Simulation summary

Within DFT (r2SCAN), a Ga atom (with a share of the trapped electrons; neighbours O at 1.85, 1.89 and 1.92 Å; nearest metal Ga at 2.41 Å; 5.18 Å from the defect) at interstitial H (charge -1; as a hydroxyl; nearest metals Ga at 2.4 Å, Ga at 2.6 Å, Ga at 2.8 Å, Ga at 2.8 Å and Ga at 2.9 Å) in amorphous form of Ga2O3 (remark: a learned potential made the glass; metals trap two of the electrons) is found to have a number of s electrons gained within the atom's sphere on introducing the defect of 0.09.